Calculations on a 2-atom Cu cluster on monolayer WS2 (unreacted with the surface) with HSE06+D3(BJ)//r²SCAN+rVV10 (remark: the same calculation in r2SCAN+rVV10 missed its lab check) yield an energy of the heaped or upright form less the flat-lying form of -0.10 eV.
With r²SCAN+rVV10, we obtain for a 5-atom Rh cluster on Cu(100) (unreacted with the surface) (remark: this method missed its lab check; the program warned about an electronic state) an energy of the heaped or upright form less the flat-lying form of 0.54 eV.
Calculations on W6 cluster adsorbed on clean GaN(10-10) (unreacted adsorbed state) with rev-vdW-DF2 (remark: the same calculation in r2SCAN+rVV10 missed its lab check; a larger cell may hold a lower, longer shape; the flat form isn't level) yield an energy of the heaped or upright form less the flat-lying form of -0.02 eV.
Calculations on Ni 6-atom cluster on α-cristobalite SiO2(101) with 4.9 F per square nanometre (unreacted adsorbed state) with HSE06+D3(BJ)//r²SCAN+rVV10 (remark: the same calculation in r2SCAN+rVV10 missed its lab check; rests on an intact structure that is metastable against reacting with the surface; the flat form isn't level) yield an energy of the heaped or upright form less the flat-lying form of -0.89 eV.
With DFT-PBEsol, we obtain for Ir_3/WC(0001)-W (clean surface, W-terminated) (unreacted adsorbed state) (remark: the same calculation in r2SCAN+rVV10 missed its lab check) an energy of the heaped or upright form less the flat-lying form of 3.61 eV.
With rev-vdW-DF2, we obtain for Pt3 on S-deficient monolayer MoS2 (freestanding, one S vacancy per 16 top S sites) (unreacted adsorbed state) (remark: the same calculation in r2SCAN+rVV10 missed its lab check) an energy of the heaped or upright form less the flat-lying form of 0.53 eV.
Calculations on Cu2 cluster adsorbed on clean RuO2(110) (unreacted adsorbed state) with r²SCAN+rVV10 (remark: this method missed its lab check; the slab's magnetism may be an artefact) yield an energy of the heaped or upright form less the flat-lying form of 2.13 eV.
Calculations on a 4-atom Zn cluster on monolayer WSe2 (unreacted with the surface) with r²SCAN+rVV10 (remark: this method missed its lab check) yield an energy of the heaped or upright form less the flat-lying form of -0.21 eV.
Calculations on Ru_5 cluster on graphene (unreacted adsorbed state) with r²SCAN+rVV10 (remark: this method missed its lab check) yield an energy of the heaped or upright form less the flat-lying form of -1.43 eV.
Calculations on a 6-atom Mo cluster on the β-Si3N4(10-10) surface with NH2 and NH groups at 4.5 and 4.5 per nm², respectively (unreacted adsorbed state) with HSE06+D3(BJ)//r²SCAN+rVV10 (remark: the same calculation in r2SCAN+rVV10 missed its lab check; may include a change of the surface itself; a lower flat form between the capping groups may have been missed) yield an energy of the heaped or upright form less the flat-lying form of -2.94 eV.
With RPBE, we obtain for 4-atom rhodium cluster on the (111) surface of iridium (unreacted adsorbed state) (remark: the same calculation in r2SCAN+rVV10 missed its lab check; a larger cell may hold a lower, longer shape) an energy of the heaped or upright form less the flat-lying form of 0.91 eV.
With r²SCAN+rVV10, we obtain for a 6-atom Ag cluster on Si(111), with one CH3 on each top Si atom (unreacted with the surface) (remark: this method missed its lab check; may include a change of the surface itself) an energy of the heaped or upright form less the flat-lying form of 0.06 eV.